{"compound": "YLuNb2O8", "space_group": "Cm", "method": "MACE-MPA-0 (machine-learned potential)", "frequency of the lowest Γ-point optical mode (negative values denote imaginary frequencies) [cm^-1]": 40.55}
{"compound": "nickel arsenic sulfide", "space_group": "Pmn21", "method": "TM", "ΔHf [eV atom⁻¹]": -0.4}